First-principles data

Compound	System	Method	Remark	Result
gaseous CoOCl2	name: dichlorooxocobalt	ωB97M-V//ωB97X-D3(BJ)	not checked against measurements; spin-contaminated	anion vertical detachment energy 5.04 eV
gaseous InMe(NH3)	name: ammine(methyl)indium	PBE0-D3(BJ)//ωB97X-D3(BJ)	not checked against measurements; the ion is at best metastable	anion vertical detachment energy (the anion is in loosely held pieces) 0.31 eV
gaseous RhO2	name: rhodium dioxide	B2GP-PLYP-D3(BJ)//ωB97X-D3(BJ)	not checked against measurements; the double hybrid and the other functionals disagree; spin-contaminated	anion vertical detachment energy 3.81 eV
gaseous GeEt3Cl	name: chlorotriethylgermane	PBE0-D3(BJ)//ωB97X-D3(BJ)	not checked against measurements; the ion is at best metastable	anion vertical detachment energy 1.91 eV
gaseous MoO(Me-amd)2	name: bis(N,N'-dimethylacetamidinato)oxomolybdenum	B2GP-PLYP-D3(BJ)//ωB97X-D3(BJ)	not checked against measurements; the ion is at best metastable	anion vertical detachment energy 0.26 eV
gaseous Re(NH2)	name: amidorhenium	ωB97M-V//ωB97X-D3(BJ)	not checked against measurements; includes a large, rough spin-orbit shift; a structure keeps a stray imaginary mode	anion vertical detachment energy 0.67 eV
gaseous TaHF2	name: difluorohydridotantalum	ωB97M-V//ωB97X-D3(BJ)	not checked against measurements	anion vertical detachment energy 0.90 eV
gaseous RhF5	name: rhodium pentafluoride	B2GP-PLYP-D3(BJ)//ωB97X-D3(BJ)	not checked against measurements; spin-contaminated	anion vertical detachment energy 6.24 eV
gaseous Co(tmeda)	name: (tetramethylethylenediamine)cobalt	ωB97M-V//ωB97X-D3(BJ)	not checked against measurements; an electronic state is unsure	anion vertical detachment energy (the anion is in loosely held pieces) 0.68 eV
gaseous HfCp2F2	name: bis(cyclopentadienyl)difluorohafnium	PBE0-D3(BJ)//ωB97X-D3(BJ)	not checked against measurements; more diffuse functions might bind the anion more; the ion is at best metastable	anion vertical detachment energy 0.27 eV
gaseous CoH2Cl	name: chlorodihydridocobalt	r2SCAN-D4//ωB97X-D3(BJ)	not checked against measurements	anion vertical detachment energy 3.13 eV
gaseous WCpH2	name: (cyclopentadienyl)dihydridotungsten	B2GP-PLYP-D3(BJ)//ωB97X-D3(BJ)	not checked against measurements	anion vertical detachment energy 1.17 eV
gaseous MoCl5(NHtBu)	name: (tert-butylamido)pentachloromolybdenum	PBE0-D3(BJ)//ωB97X-D3(BJ)	not checked against measurements	anion vertical detachment energy (the anion is in loosely held pieces) 3.99 eV
gaseous CF3CF=CH2	name: 2,3,3,3-tetrafluoropropene	PBE0-D3(BJ)//ωB97X-D3(BJ)	not checked against measurements; the ion is at best metastable	anion vertical detachment energy 0.67 eV
gaseous Rh(EtCp)(CO)	name: carbonyl(ethylcyclopentadienyl)rhodium	ωB97M-V//ωB97X-D3(BJ)	not checked against measurements; spin-contaminated; lacks the spin-orbit correction	anion vertical detachment energy 1.80 eV
gaseous MoO(OMe)2	name: dimethoxooxomolybdenum	ωB97M-V//ωB97X-D3(BJ)	not checked against measurements	anion vertical detachment energy 1.27 eV
gaseous CuCp(C2H4)	name: (cyclopentadienyl)(ethylene)copper	B2GP-PLYP-D3(BJ)//ωB97X-D3(BJ)	not checked against measurements; the ion is at best metastable	anion vertical detachment energy (the anion is rearranged) 0.59 eV
gaseous Ta(O)H(OiPr)2	name: hydridodiisopropoxooxotantalum	B2GP-PLYP-D3(BJ)//ωB97X-D3(BJ)	not checked against measurements; the ion is at best metastable	anion vertical detachment energy 0.69 eV
gaseous RhS2	name: rhodium disulfide	B2GP-PLYP-D3(BJ)//ωB97X-D3(BJ)	not checked against measurements; a ground state's spin is unsure; lacks the spin-orbit correction	anion vertical detachment energy 3.41 eV
gaseous TaCl2Br	name: bromodichlorotantalum	CCSD(T)//ωB97X-D3(BJ)	not checked against measurements	anion vertical detachment energy 1.80 eV
gaseous Ru(CO)(PH3)	name: carbonyl(phosphine)ruthenium	PBE0-D3(BJ)//ωB97X-D3(BJ)	not checked against measurements	anion vertical detachment energy 1.12 eV
gaseous PdCp(NH2)	name: amido(cyclopentadienyl)palladium	ωB97M-V//ωB97X-D3(BJ)	not checked against measurements; spin-contaminated; lacks the spin-orbit correction	anion vertical detachment energy (the anion is rearranged) 2.27 eV
gaseous SiF4(PMe3)	name: tetrafluoro(trimethylphosphine)silicon	r2SCAN-D4//ωB97X-D3(BJ)	not checked against measurements; the ion is at best metastable	anion vertical detachment energy (the anion is in loosely held pieces) 2.62 eV
gaseous BCl3(NHMe2)	name: trichloro(dimethylamine)boron	r2SCAN-D4//ωB97X-D3(BJ)	not checked against measurements; the ion is at best metastable	anion vertical detachment energy (the anion is in loosely held pieces) 2.04 eV
gaseous Mo(PH3)	name: (phosphine)molybdenum	CCSD(T)//ωB97X-D3(BJ)	not checked against measurements; the ion is at best metastable	anion vertical detachment energy 0.52 eV
gaseous HN3	name: hydrazoic acid	CCSD(T)//ωB97X-D3(BJ)	not checked against measurements; the ion is at best metastable	anion vertical detachment energy 1.06 eV
gaseous C2F4	name: tetrafluoroethylene	CCSD(T)//ωB97X-D3(BJ)	not checked against measurements; the ion is at best metastable	anion vertical detachment energy 1.76 eV
gaseous Ru(C2H4)(CO)	name: carbonyl(ethylene)ruthenium	ωB97M-V//ωB97X-D3(BJ)	not checked against measurements	anion vertical detachment energy 1.45 eV
gaseous IrHF	name: fluorohydridoiridium	B2GP-PLYP-D3(BJ)//ωB97X-D3(BJ)	not checked against measurements	anion vertical detachment energy 2.83 eV
gaseous BCl2(OiPr)	name: dichloro(isopropoxy)borane	PBE0-D3(BJ)//ωB97X-D3(BJ)	not checked against measurements; the ion is at best metastable	anion vertical detachment energy 1.31 eV
gaseous BCl3(OMe2)	name: trichloro(dimethyl ether)boron	CCSD(T)//ωB97X-D3(BJ)	not checked against measurements; not a one-electron transition, so may not be a spectrum's first strong band	anion vertical detachment energy (the anion is in loosely held pieces) 5.94 eV
gaseous ZrEt	name: ethylzirconium	CCSD(T)//ωB97X-D3(BJ)	not checked against measurements; spin-contaminated	anion vertical detachment energy 0.74 eV